First-principles data

crystal, space group, method, remark, result, measured
Ag2HgGeTe4, I-4, "HSE06 with spin-orbit coupling where it matters, at 300 K", -, electron density-of-states effective mass (HSE06) 0.04 m₀, -
chalcopyrite CuGaTe2, I-42d, HSE06, -, theoretical band gap Eg 1.3 eV, "band gap 1.24 eV (300 K, p-type)"
Gd2Co7-type Ni7Y2, -, r2SCAN, -, K0 150 GPa, -
GeLi2S4Sn, No. 8, r2SCAN, -, net spin moment 0.0 Bohr magnetons per atom, -
gamma-FeHO2, No. 36, r2SCAN+U, -, theoretical Eg^dir 2.37 eV, -
B2 FeRh, Pm-3m, r2SCAN, -, "site magnetic moment (max.) 3.43 μB; magnetization 1.91 T; absolute spin polarisation at the Fermi level 83 %; lowest energy among non-FM spin configurations, referenced to FM 56 meV per magnetic atom", "ordered moment 3.2 μB (CsCl type, for Fe, ferromagnetic phase, neutron diffraction), saturation moment per atom 1.85 μB (CsCl-type, polycrystal, 52.0 at.% Rh; high-temperature ferromagnetic phase, extrapolated to 0 K, magnetization)"
intermetallic Sc2Mg2Ag, No. 139, r2SCAN, -, logarithmic average phonon frequency ω_log in r2SCAN 9.2 meV; clean-limit London penetration depth (r2SCAN) 57 nm; r2SCAN superconducting coherence length in the clean limit 3912 nm; r2SCAN-calculated λ × mean-squared phonon energy 90 meV², -
praseodymium neodymium silicide (Pr2NdSi2), No. 127, rev-vdW-DF2, 4f moments left out, net spin moment 0.0 Bohr magnetons per atom, -